First-principles data

LaRu2GeSi (#107) / PBEsol+DMFT / maximum long-time d-shell magnetic moment in the paramagnetic phase 0.022 μB / largest instantaneous d-electron local moment 1.449 μB / quasiparticle mass enhancement 1.083
Hf2Ti2C3 (C2/m) / PBEsol+DMFT / maximum long-time d-shell magnetic moment in the paramagnetic phase 0.078 μB / largest instantaneous d-electron local moment 1.514 μB / quasiparticle mass enhancement 1.072